DFT results

- rhombohedral lithium scandium oxide (LiScO2) (space group R-3m): r2SCANh volume 10.1 Å³/atom
- tetragonal Pb2InBr4Cl (space group I4/mcm): hybrid DFT (HSE06) calculated band gap 3.16 eV